DFT results

## ScAlO3 [C2/m]
PBEsol results
remark: doubtful: it includes the strain energy of another functional's geometry
formation enthalpy: -3.29 eV per atom

## In4AlGaSe3S3 [Cm]
r2SCAN+D3(BJ) results
remark: doubtful: it includes the strain energy of another functional's geometry
formation enthalpy: -0.70 eV per atom

## NaCaHSiO4 [P21]
PBE results
formation enthalpy: -2.52 eV per atom

## Cd2TiSnO6 [R3]
PBEsol results
formation enthalpy: -1.92 eV per atom